DFT results

Crystal, Symmetry, Functional, Result
FeTe6O13, P-1, r2SCAN+U, 24 component of the elastic stiffness tensor in Voigt notation -6.1 GPa; 25 component of the elastic stiffness tensor in Voigt notation 9.9 GPa; 26 component of the elastic stiffness tensor in Voigt notation -12.2 GPa; 34 component of the elastic stiffness tensor in Voigt notation -10.3 GPa; 35 component of the elastic stiffness tensor in Voigt notation -11.4 GPa; 36 component of the elastic stiffness tensor in Voigt notation 4.8 GPa
yttrium zinc arsenide YZn₃As₃, #62, r2SCAN, electron DOS effective mass 0.49 m₀; electron effective density of states (Nc) at 300 K 8.7e+18 cm^-3; E_CB2 − E_CB1 0.00 eV; hole eff. mass 0.44 m₀; hole density-of-states effective mass 0.57 m₀; hole effective density of states (Nv) at 300 K 1.1e+19 cm^-3
Sc8Ge3PS4, R-3m, r2SCAN, 11 component of the elastic stiffness tensor in Voigt notation 160 GPa; 12 component of the elastic stiffness tensor in Voigt notation 49.7 GPa; 13 component of the elastic stiffness tensor in Voigt notation 56.4 GPa; 33 component of the elastic stiffness tensor in Voigt notation 158 GPa; 44 component of the elastic stiffness tensor in Voigt notation 73.9 GPa; 14 component of the elastic stiffness tensor in Voigt notation -13.7 GPa
Co₂P₂O₇, #15, r2SCAN+U, maximum spin moment within an atomic sphere 2.58 μB; mean spin splitting ⟨ΔEs⟩ of the filled bands (topmost 1 eV) 0.041 eV; avg. spin splitting (CBM to CBM + 1 eV) 0.034 eV; total energy of the lowest non-AM ordering minus that of the lowest AM ordering 0.9 meV per magnetic atom
Hf3Al4C6, R-3m, r2SCAN, average interband ε₂ between 800 and 2500 nm 10
Ra₂GaGeN, #11, r2SCAN+rVV10, cell volume per atom 28.6 Å^3/atom
LiRh2Ge, Fm-3m, r2SCAN, mean Bader effective charge QB of Li 0.84 e; mean Bader effective charge QB of Rh -0.60 e; mean Bader effective charge QB of Ge 0.36 e
Ti₄C₂ON, #166, r2SCAN, wavelength of the dip in reflectivity 550 nm; reflectance at the dip 24 %